Calculated properties

crystal  symmetry  functional  net spin moment [μB/atom]
InMo3N5  Cmcm  r2SCAN meta-GGA  0.00
BeMn3O4  Pmn21  r2SCAN+U  0.00